Calculations on the Ca4Ti3O10 member of the Ruddlesden-Popper homologous series (P21/c space group, no applied stress, a ≤ b in the frame of the ideal RP cell) with GGA-PBEsol (remark: the same calculation in r2SCAN+rVV10 missed its lab check; the Ruddlesden-Popper cell can't hold tilts that may lower it) yield a soft-mode frequency along a of 61 cm-1, a soft-mode frequency along b of 61 cm-1, a soft-mode frequency along c of 199 cm-1, a soft-mode share of the ionic permittivity along a of 0.41, a soft-mode share of the ionic permittivity along b of 0.41 and a soft-mode share of the ionic permittivity along c of 0.12. With GGA-PBEsol, we obtain for a rutile cell of 8 TiO2 formula units in which 1 Al and 1 P occupy Ti sites (minimum-energy configuration among those examined, no residual stress, sp. gr. P1, rutile parent-cell axes (a ≤ b)) (remark: the same calculation in r2SCAN+rVV10 missed its lab check; the cell is polar, so this may be a frozen ferroelectric's response; undoped rutile TiO2 comes out much too soft) a soft-mode frequency along a of 99 cm-1, a soft-mode frequency along b of 99 cm-1, a soft-mode frequency along c of 147 cm-1, a soft-mode share of the ionic permittivity along a of 0.20, a soft-mode share of the ionic permittivity along b of 0.10 and a soft-mode share of the ionic permittivity along c of 0.25. With r2SCAN+rVV10, we obtain for antimony- and nitrogen-doped TiO2 anatase (2 Sb in place of titanium and 2 N in place of oxygen in 8 formula units) (lowest-energy ordering found, stress-free Pmm2 structure, ideal anatase setting with a ≤ b) (remark: this method missed its lab check; functionals disagree on whether it's polar; the cell is polar, so this may be a frozen ferroelectric's response) a soft-mode frequency along a of 135 cm-1, a soft-mode frequency along b of 39 cm-1, a soft-mode frequency along c of 358 cm-1, a soft-mode share of the ionic permittivity along a of 0.26, a soft-mode share of the ionic permittivity along b of 0.65 and a soft-mode share of the ionic permittivity along c of 0.29. Calculations on Ruddlesden-Popper Ca2TiO4 ((001) film at 0% biaxial strain, space group Pbca, the ideal Ruddlesden-Popper cell's axes a ≤ b) with GGA-PBEsol (remark: the same calculation in r2SCAN+rVV10 missed its lab check; r2SCAN+rVV10 missed a lab check of how strain shifts anatase's soft mode) yield a soft-mode frequency along a of 115 cm-1, a soft-mode frequency along b of 115 cm-1, a soft-mode frequency along c of 262 cm-1, a soft-mode share of the ionic permittivity along a of 0.34, a soft-mode share of the ionic permittivity along b of 0.34 and a soft-mode share of the ionic permittivity along c of 0.14.